{"compound": "Rb2CdPb", "space_group": "Cmcm", "system": "Sb substituting for Pb, 1 in 8", "method": "DFT (PBEsol)", "computed occupied-unoccupied gap [eV]": 0.000}